{"compound": "α-alumina", "system": "O self-interstitial complexed with a Ga-on-Al substitution, charge +1, C1 symmetry, local vibrational mode: the only one, mainly a stretch of O-O", "method": "r²SCAN", "remark": "its lab check passed, but had no case like this", "isotope shift of the harmonic wavenumber (¹⁸O in place of ¹⁶O at the defect's O) [cm-1]": -30.1, "isotope shift of the harmonic wavenumber (¹⁸O in place of ¹⁶O at an O 1.35 Å from the defect's O) [cm-1]": -31.1}
{"compound": "wurtzite gallium nitride", "system": "Ga vacancy complexed with a B-on-Ga substitution, charge -1, C1 symmetry, local vibrational mode: the 5th highest of 6 found about its light atoms, in a phonon gap", "method": "r²SCAN", "remark": "its lab check passed, but had no case like this", "isotope shift of the harmonic wavenumber (¹⁰B in place of ¹¹B at the defect's B) [cm-1]": 4.6}
{"compound": "hexagonal La2O3", "space_group": "P-3m1", "system": "Al on La's site next to interstitial H, charge -1, Cs symmetry, local vibrational mode: the 7th highest of 7, mainly a stretch of O-Al", "method": "r²SCAN", "remark": "its lab check passed, but had no case like this", "isotope shift of the harmonic wavenumber (¹⁸O in place of ¹⁶O at an O 1.81 Å from the defect's Al) [cm-1]": -12.1}
{"compound": "α-quartz germanium dioxide", "space_group": "P3121, #152", "system": "Si-on-Ge substitution complexed with a Si-on-Ge substitution, charge 0, C1 symmetry, local vibrational mode: the 4th highest of 16", "method": "r²SCAN", "remark": "its lab check passed, but had no case like this; may lie within the host's longitudinal optical band", "isotope shift of the harmonic wavenumber (³⁰Si in place of ²⁸Si at both of the defect's Si) [cm-1]": -7.3}
{"compound": "rhombohedral LaAlO3", "space_group": "R-3c", "system": "Mg on Al's site next to interstitial H, charge -2, C1 symmetry, local vibrational mode: the 2nd highest of 3", "method": "r²SCAN", "remark": "may depend on the cell's size and k-points", "isotope shift of the harmonic wavenumber (D in place of the defect's H) [cm-1]": -313.9, "harmonic H/D wavenumber ratio (D in place of the defect's H)": 1.367}
{"compound": "zinc-blende gallium arsenide", "system": "interstitial H complexed with As on the Ga site, charge -1, C3v symmetry, local vibrational mode: the 2nd highest of 2, a bend or wag of H across its bond to As, 2-fold degenerate", "method": "r²SCAN", "isotope shift of the harmonic wavenumber (D in place of the defect's H) [cm-1]": -227.9, "harmonic H/D wavenumber ratio (D in place of the defect's H)": 1.408}
{"compound": "wurtzite beryllium oxide", "space_group": "P63mc, #186", "system": "F-on-O substitution complexed with a B-on-Be substitution, charge -2, C1 symmetry, local vibrational mode: the only one, mainly a stretch of O-B", "method": "r²SCAN", "remark": "its lab check passed, but had no case like this; may lie within the host's longitudinal optical band", "isotope shift of the harmonic wavenumber (¹⁰B in place of ¹¹B at the defect's B) [cm-1]": 18.1}
{"compound": "tungstenite (tungsten disulfide)", "space_group": "P63/mmc, #194", "system": "interstitial H complexed with a W vacancy, 2H polytype, at the measured lattice, charge -1, Cs symmetry, local vibrational mode: the highest of 3, mainly a stretch of S-H", "method": "r²SCAN", "remark": "the ground state's spin is unsure", "isotope shift of the harmonic wavenumber (D in place of the defect's H) [cm-1]": -725.2, "harmonic H/D wavenumber ratio (D in place of the defect's H)": 1.393, "isotope shift of the harmonic wavenumber (³⁴S in place of ³²S at an S 1.35 Å from the defect's H) [cm-1]": -2.2}
{"compound": "cubic yttrium oxide", "system": "N-on-O substitution complexed with an Al-on-Y substitution, charge +2, C1 symmetry, local vibrational mode: the 4th highest of 5", "method": "r²SCAN", "remark": "its lab check passed, but had no case like this", "isotope shift of the harmonic wavenumber (¹⁵N in place of ¹⁴N at the defect's N) [cm-1]": -2.0, "isotope shift of the harmonic wavenumber (¹⁸O in place of ¹⁶O at an O 1.81 Å from the defect's Al) [cm-1]": -21.8}
{"compound": "zinc-blende indium phosphide", "system": "P on the In site complexed with an O-on-P substitution, charge +1, C3v symmetry, local vibrational mode: the 5th highest of 7 found about its light atoms, in a phonon gap", "method": "r²SCAN", "remark": "its lab check passed, but had no case like this; further local modes may be missing", "isotope shift of the harmonic wavenumber (¹⁸O in place of ¹⁶O at the defect's O) [cm-1]": -9.7}
{"compound": "bixbyite In2O3", "space_group": "Ia-3", "system": "Si on In's site next to a vacancy of In, charge -2, C1 symmetry, local vibrational mode: the highest of 4, mainly a stretch of O-Si", "method": "r²SCAN", "remark": "its lab check passed, but had no case like this", "isotope shift of the harmonic wavenumber (³⁰Si in place of ²⁸Si at the defect's Si) [cm-1]": -10.4, "isotope shift of the harmonic wavenumber (¹⁸O in place of ¹⁶O at an O 1.63 Å from the defect's Si) [cm-1]": -28.7}
{"compound": "4H-silicon carbide", "space_group": "P63mc, #186", "system": "interstitial O complexed with an Al-on-Si substitution, 4H polytype, charge 0, Cs symmetry, local vibrational mode: the highest of 2, mainly a stretch of C-O", "method": "r²SCAN", "isotope shift of the harmonic wavenumber (¹⁸O in place of ¹⁶O at the defect's O) [cm-1]": -29.7, "isotope shift of the harmonic wavenumber (¹³C in place of ¹²C at a C 1.38 Å from the defect's O) [cm-1]": -25.7}
{"compound": "polar orthorhombic hafnium oxide", "space_group": "Pca21, #29", "system": "Y-on-Hf substitution complexed with a C-on-O substitution, charge 0, at a 4-fold site of O, C1 symmetry, local vibrational mode: the only one, mainly a stretch of O-C", "method": "r²SCAN", "remark": "its lab check passed, but had no case like this", "isotope shift of the harmonic wavenumber (¹³C in place of ¹²C at the defect's C) [cm-1]": -21.1, "isotope shift of the harmonic wavenumber (¹⁸O in place of ¹⁶O at an O 1.46 Å from the defect's C) [cm-1]": -18.0}
{"compound": "wurtzite zinc oxide", "system": "Na-on-Zn substitution complexed with a N-on-O substitution, charge +2, C1 symmetry, local vibrational mode: the 2nd highest of 2, mostly of atoms other than the defect's N, in a phonon gap", "method": "r²SCAN", "remark": "its lab check passed, but had no case like this", "isotope shift of the harmonic wavenumber (¹⁵N in place of ¹⁴N at the defect's N) [cm-1]": -0.5}
{"compound": "2H-MoS2", "space_group": "P63/mmc", "system": "C on S's site next to W on Mo's site, 2H polytype, at the measured lattice, charge 0, Cs symmetry, local vibrational mode: the highest of 3, mainly a stretch of W-C", "method": "r²SCAN", "isotope shift of the harmonic wavenumber (¹³C in place of ¹²C at the defect's C) [cm-1]": -24.2}
{"compound": "ordered Hf0.5Zr0.5O2", "space_group": "Pc, #7", "system": "N-on-O substitution complexed with an Al-on-Zr substitution, polar orthorhombic phase, Hf and Zr in alternate (001) planes, charge +3, at a 3-fold site of O, C1 symmetry, local vibrational mode: the highest of 2", "method": "r²SCAN", "remark": "its lab check passed, but had no case like this", "isotope shift of the harmonic wavenumber (¹⁵N in place of ¹⁴N at the defect's N) [cm-1]": -22.7}